Compound, Case, Method, Remark, Quadrupole coupling C_Q of ²H [MHz], Field-gradient asymmetry η
amorphous InGaZnO4 (cooled at 3 K/ps), "H atom (neighbours Zn at 1.66 Å (which has 3 O), Zn at 1.69 Å (3 O); nearest O at 2.65 and 2.87 Å) at an O vacancy holding one H (charge +1; as H on metal; the missing O was bonded to 2 Ga and 2 Zn; nearest metals Zn at 1.6 Å, Zn at 2.2 Å, Ga at 2.3 Å, Ga at 2.6 Å and Ga at 3.5 Å)", HSE06 on r²SCAN geometries, "such values missed their lab check, which had only other elements; a learned potential made the glass", 0.050, 0.87